DFT results

With r2SCAN meta-GGA, we obtain for Si substituting for Co at the Σ11 (113)[1-10] symmetric tilt grain boundary in fluorite CoSi2 (substituting on the most open Co site, one antisite atom per 0.94 nm²) (remark: not checked against measurements) an E_seg relative to a substitutional site in bulk CoSi2 (negative if bound) of 0.44 eV.